MgNi2Ga [P4/mmm]
functional: PBEsol
wavenumber of the lowest-lying optical phonon at the Brillouin zone centre (negative if imaginary): 155.4 1/cm

Ti5Ga [#65], uniaxial strain ε = +1% along [001]
functional: PBEsol
wavenumber of the lowest-lying optical phonon at the Brillouin zone centre (negative if imaginary): 159.7 1/cm